the aqueous conversion of [Al(C6H6O7)(H2O)3]⁺ (octahedral, singlet, ligand bound by 1 alcohol OH and 2 carboxyl O, protonated at carboxyl O and coordinated alcohol O) to [Al(C6H6O7)(H2O)4]⁺ (octahedral, singlet, ligand bound by 1 alcohol O and 1 carboxyl O, protonated at carboxyl O ×2), balanced by liquid water; ligand, in any protonation state: citrate by r2SCAN-D4/SMD//B3LYP-D4 with no outer waters (remark: not checked against measurements) → ΔG⦵ at 25 °C 15.4 kJ mol⁻¹
the aqueous conversion of [VO(O2)(H2O)4]⁺ (distorted pentagonal bipyramidal, singlet, ligand bound by 2 O) to [VO(O2)(H2O)3]⁺ (pentagonal pyramidal, singlet, ligand bound by 2 O), balanced by liquid water; ligand, in any protonation state: peroxide by ωB97M-V/SMD//B3LYP-D4 with no outer waters (remark: not checked against measurements) → ΔG⦵ at 25 °C 20.4 kJ mol⁻¹
the aqueous conversion of [Ni(HO2)2(H2O)4] (octahedral, triplet, ligand bound by 2 O, protonated at O ×2) to [Ni(HO2)(H2O2)(OH)(H2O)3] (octahedral, triplet, ligand bound by 2 OH, protonated at O and coordinated O ×2), balanced by liquid water; ligand, in any protonation state: peroxide by r2SCAN-D4/SMD//B3LYP-D4 with no outer waters (remark: not checked against measurements) → ΔG⦵ at 25 °C 0.6 kJ mol⁻¹
the aqueous conversion of [In(C10H12N2O8)(H2O)2]⁻ (dodecahedral, singlet, ligand bound by 2 amine N and 4 carboxyl O) to [In(C10H12N2O8)]⁻ (octahedral, singlet, ligand bound by 2 amine N and 4 carboxyl O), balanced by liquid water; ligand, in any protonation state: ethylenediaminetetraacetate by ωB97M-V/SMD//B3LYP-D4 with no outer waters (remark: not checked against measurements) → ΔG⦵ at 25 °C -1.3 kJ mol⁻¹
aqueous conversion of [SiF3(OH)(H2O)] (trigonal bipyramidal, singlet) to [SiF3(OH)(H2O)2] (octahedral, singlet), balanced by liquid water by ωB97M-V/SMD//B3LYP-D4 with no outer waters (remark: not checked against measurements) → ΔG⦵ at 25 °C 21.0 kJ mol⁻¹
aqueous conversion of [Ga(C2H2O2S)(H2O)4]⁺ (octahedral, singlet, ligand bound by 1 carboxyl O and 1 thiol S) to [Ga(C2H2O2S)(H2O)3]⁺ (trigonal bipyramidal, singlet, ligand bound by 1 carboxyl O and 1 thiol S), balanced by liquid water; ligand, in any protonation state: thioglycolate by LC-ωPBE-D3(BJ)/SMD//B3LYP-D4 with no outer waters (remark: not checked against measurements) → ΔG⦵ at 25 °C 1.7 kJ mol⁻¹
aqueous conversion of [Pb(C3H4N2)(OH)(H2O)2]⁺ (distorted seesaw, singlet, ligand bound by 1 ring N, protonated at ring N) to [Pb(C3H4N2)(OH)(H2O)]⁺ (trigonal pyramidal, singlet, ligand bound by 1 ring N, protonated at ring N), balanced by liquid water; ligand, in any protonation state: pyrazole by LC-ωPBE-D3(BJ)/SMD//B3LYP-D4 with no outer waters (remark: not checked against measurements) → ΔG⦵ at 25 °C -5.6 kJ mol⁻¹
aqueous conversion of [Cu(CHN4)(H2O)4]⁺ (square pyramidal, doublet, ligand bound by 1 ring N) to [Cu(CHN4)(H2O)3]⁺ (square planar, doublet, ligand bound by 1 ring N), balanced by liquid water; ligand, in any protonation state: tetrazolate by r2SCAN-D4/SMD//B3LYP-D4 with no outer waters (remark: not checked against measurements) → ΔG⦵ at 25 °C 15.3 kJ mol⁻¹